Q: What does PBE give for NbWTi2O8 (P2/m) (-1% biaxial strain in the (010) plane)?
A: The DOS near EF (about ±0.4 eV) is 0.541 states/eV per atom, the E_strain is 3.065 meV/atom and the mean in-plane stress σ∥ (positive = tensile) is -3.701 GPa.

Q: What does PBE give for Nb₃MoO₈ (C222) (-1.5% uniaxial deformation along [001])?
A: The DOS near EF (about ±0.4 eV) is 0.174 states/eV per atom.

Task: estimate the AM05 result for Pd₄GeSi₃ (Cmc2₁).
Answer: DOS near EF (about ±0.4 eV) 0.271 states/eV per atom

Task: estimate the PBEsol result for WMoAl10 (P312) (at 16 GPa).
Answer: DOS near EF (about ±0.4 eV) 0.174 states/eV per atom

Task: estimate the r2SCAN result for WS₃ (P6/mmm) (pressurized to 6 GPa).
Answer: DOS near EF (about ±0.4 eV) 0.486 states/eV per atom

Task: estimate the TPSS result for TiRuO₄ (P4̄2₁m) ((100) plane strained biaxially by +1%).
Answer: DOS near EF (about ±0.4 eV) 0.509 states/eV per atom

Task: estimate the LDA result for Mg₂EuCu₉ (P6₃/mmc) (remark: doubtful).
Answer: DOS near EF (about ±0.4 eV) 0.704 states/eV per atom and degree of spin polarisation around EF 45.10 %

Task: estimate the r2SCAN+rVV10 result for PdP₆H₁₂O₄ (C2/m).
Answer: DOS near EF (about ±0.4 eV) 0.125 states/eV per atom

Task: estimate the PBE+D3(BJ) result for Hf₃V₂Se₁₀ (P3̄m1) (+3% (0001) biaxial strain, out-of-plane dimension fixed) (remark: doubtful).
Answer: DOS near EF (about ±0.4 eV) 0.586 states/eV per atom, highest spin magnetic moment among all atomic sites 0.000 Bohr magnetons, E_strain 45.91 meV/atom and degree of spin polarisation around EF 69.94 %

Task: estimate the AM05 result for TiWAl₂Co₂ (Imm2).
Answer: DOS near EF (about ±0.4 eV) 1.160 states/eV per atom

Q: What does PBEsol give for Nb₃AlC₂ (P6₃/mmc) ((0001) plane strained biaxially by +1%)?
A: The DOS near EF (about ±0.4 eV) is 0.316 states/eV per atom, the E_strain is 3.486 meV/atom and the mean in-plane stress σ∥ (positive = tensile) is 4.183 GPa.

Task: estimate the PBE result for MnAu (Pm-3m) (+1% uniaxial strain along [001]).
Answer: DOS near EF (about ±0.4 eV) 0.582 states/eV per atom, highest spin magnetic moment among all atomic sites 3.926 Bohr magnetons, E_strain 0.076 meV/atom and applied uniaxial stress (σ > 0 for tension) 0.130 GPa
In the lab, unstrained MnAu (CsCl type, tetragonally distorted at room temperature, P4/mmm) shows an ordered moment of 4.6 μB (for Mn, extrapolated to 0 K).

Task: estimate the optB88-vdW result for Ta₃CN₂ (C2/m).
Answer: DOS near EF (about ±0.4 eV) 0.361 states/eV per atom

Task: estimate the LDA result for W3NbS6Se2 (P3m1) (remark: doubtful).
Answer: DOS near EF (about ±0.4 eV) 0.198 states/eV per atom

Task: estimate the PBE result for ZrMoSi₄ (Cmme).
Answer: DOS near EF (about ±0.4 eV) 0.301 states/eV per atom

Task: estimate the SCAN result for CsMoF₃ (Pm3̄m) (lattice fixed to that of CsMnF₃) (remark: doubtful).
Answer: DOS near EF (about ±0.4 eV) 0.756 states/eV per atom

Task: estimate the PBEsol result for Chevrel-phase LiMo₆Se₈ (R3̄) (+1% uniaxial deformation along [11̄00]).
Answer: DOS near EF (about ±0.4 eV) 0.548 states/eV per atom, E_strain 0.206 meV/atom and applied uniaxial stress (σ > 0 for tension) 0.310 GPa

Q: What does PBEsol give for SiSn (Cm) (+3% (001) biaxial strain, out-of-plane dimension fixed) (remark: doubtful)?
A: The DOS near EF (about ±0.4 eV) is 0.444 states/eV per atom and the E_strain is 15.44 meV/atom.

Task: estimate the r2SCAN result for W3MoGeSi7 (Pmm2).
Answer: DOS near EF (about ±0.4 eV) 0.108 states/eV per atom

Task: estimate the rev-vdW-DF2 result for Pt10Zn3Sn3 (Amm2) (-2.4% biaxial strain in the (100) plane) (remark: doubtful: the average over energy may be far from the value at the Fermi level itself, and can even change the other way).
Answer: DOS near EF (about ±0.4 eV) 0.314 states/eV per atom

Task: estimate the PBEsol result for Cr₂Te₃ (P3̄1c) (+3% (0001) biaxial strain, out-of-plane dimension fixed) (remark: doubtful: the average over energy may be far from the value at the Fermi level itself, and can even change the other way).
Answer: DOS near EF (about ±0.4 eV) 0.378 states/eV per atom

Q: What does LDA give for CuFeSeTe (Pmm2) ((001) plane strained biaxially by -0.8%) (remark: doubtful)?
A: The DOS near EF (about ±0.4 eV) is 0.415 states/eV per atom.

Task: estimate the r2SCAN result for Hf₂TiN₃ (C2/c).
Answer: DOS near EF (about ±0.4 eV) 0.367 states/eV per atom

Task: estimate the PBE result for Cu12As4S13 (I-43m).
Answer: DOS near EF (about ±0.4 eV) 0.337 states/eV per atom